{"formula": "SnSi4Ge5", "sg": "I-4m2", "case": "neutral silicon interstitial, 30-atom cell, from the pure elements", "xc": "PET-OMAD-S (machine-learned potential)", "formation energy E_f [eV]": 3.03}
{"formula": "Li2ClI(11-20) surface", "sg": "R-3m", "case": "6.0 Å film", "xc": "RPBE", "calculated band gap E_g [eV]": 3.55}